crystal; symmetry; functional; bulk modulus B0 [GPa]
Mg6S5Se; C2/m, no. 12; PBEsol; 75
AgAuMgTi; F-43m, no. 216; PBEsol; 118
La4HfZr3Ge4; C2/m; MACE-MPA-0 (machine-learned potential); 56
LaRbSeTe; R3m, no. 160; PBEsol; 30
HgMg3SSe3; Amm2, no. 38; MACE-MPA-0 (machine-learned potential); 47
Bi2Li4Sr; R-3m, no. 166; PBEsol; 29
AgCl6Na2Tl; R3, no. 146; PBEsol; 30
AgAlHg2Te4; I-42m, no. 121; PBEsol; 46
Nb2O6Pb; C2/m, no. 12; HSE06; 97
Ag4S2Se3Sn2Te; P1, no. 1; PBEsol; 51
AlVZn2; P4/mmm, no. 123; HSE06; 126
Ag4LaMg2Sr5; I4/mmm, no. 139; r2SCAN; 29